Calculated properties

- FeCoB2 (space group P21/m), (010) surface, 6.0 Å film: PBE γ_surf 3.03 J m-2
- (10-10)-oriented WTiN2 surface (space group P-3m1, #164), 9.9 Å film: PBE γ_surf 1.15 J m-2
- (100)-oriented TaW surface (space group Cmmm, #65), 8.0 Å film: PBE (remark: doubtful: it includes the strain energy of another functional's geometry) γ_surf 3.47 J m-2
- GeSi2C2Sn (space group P3m1), (11-20) surface, 5.3 Å film: MACE-MPA-0 (machine-learned potential) γ_surf 0.93 J m-2
- (010)-oriented PbTe surface (space group P63/mmc, #194), 3.9 Å film: PET-OMAD-S (machine-learned potential) γ_surf 0.42 J m-2
- (100)-oriented rutile-type RhO2 surface, 8.9 Å film: PBE (remark: doubtful: it includes the strain energy of another functional's geometry) γ_surf 1.46 J m-2
- HfTiO4 (space group P21), (100) surface, 4.9 Å film: PBE γ_surf 1.11 J m-2
- (100)-oriented PdAuCu2Sn2 surface (space group I4mm, #107), 4.0 Å film: PET-OMAD-S (machine-learned potential) γ_surf 1.08 J m-2